First-principles data

1. LuPo(110) (Fm-3m), film thickness 6.5 Å: PBEsol γ_surf 0.63 J/m²
2. Fe2CoNi5 (Cmmm): MEAM (force field) S-wave velocity of the polycrystalline material 3.281 km/s, Debye temperature from elastic constants 486.6 K
3. ZrYGe (I4/mmm), As_Ge, substituted fraction x = 1/10: HSE06 N(E) within ~0.4 eV of EF 0.839 states/eV per atom
4. Al3W (Pmm2), V_W^{0}, W-rich limit, 32-atom supercell: r²SCAN+SOC (remark: doubtful: it includes the strain energy of another functional's geometry) E_f 1.32 eV
5. SnNb6Se8 (P-3), Cl_Se (6-fold site), substituted fraction x = 1/16: BEEF-vdW (remark: doubtful: it includes the strain energy of another functional's geometry) substitution energy 0.61 eV
6. Cs2TlCl5 (I4mm), neutral Cs vacancy, 32-atom cell: r²SCAN theoretical largest eigenvalue gap in the neighborhood of the Fermi level 2.594 eV, theoretical electronic gap between occupied and empty levels 0.000 eV
7. Sn3TiS6Se2 (P-3m1), V_Se^{0}, calculated in a cell of 36 atoms: HSE06+D3(BJ) (remark: doubtful: the cells may differ in a second way, such as a distortion that only some of them made, so their differences needn't come from the stated change) theoretical largest eigenvalue gap in the neighborhood of the Fermi level 0.950 eV, theoretical electronic gap between occupied and empty levels 0.950 eV
8. TiZr2Si2 (P4/mbm): PET-OMAD-S (machine-learned potential) GH 70.98 GPa, E_VRH 180.0 GPa, elastic stiffness c11 209.5 GPa, elastic stiffness c12 90.44 GPa, elastic stiffness c13 97.58 GPa, elastic stiffness c33 175.2 GPa
9. ZrNCl, O substituting for N in a sheet, 1 in 8: r²SCAN (remark: doubtful) net spin magnetisation per cell 0.333 μ_B, maximum atom-resolved spin moment 0.025 μ_B
10. WLuO4Cl (P-1), V_Cl^{0}, calculated in a cell of 42 atoms: PBEsol average outward displacement of the defect's nearest neighbors 0.134 Å, maximum host-atom displacement 0.431 Å
11. Au3Pt2Y3 (P31m), Lu_Y, substituted fraction x = 1/9: rMS-RPBEl N(E) within ~0.4 eV of EF 0.534 states/eV per atom
12. Ga2Pd2PtRh (Pmc21): r²SCAN+SOC theoretical E_gap 0.00 eV
13. Ga4In2P5As (P3m1): PBEsol+D3(BJ) enthalpy of formation -0.25 eV atom⁻¹
14. Ca2AuGa (P4/mmm): HSE12s N(E) within ~0.4 eV of EF 0.481 states/eV per atom
15. Al2Au3 (Pnma), Ag_Au (next to 6 Al and 4 Au), substituted fraction x = 1/24: r²SCAN N(E) within ~0.4 eV of EF 0.225 states/eV per atom
16. Ru2Sc3Mg(110) (P4/mmm), film thickness 4.5 Å: r²SCAN+D3(BJ)-ATM (remark: doubtful) N(E) within ~0.2 eV of EF 0.717 states/eV per atom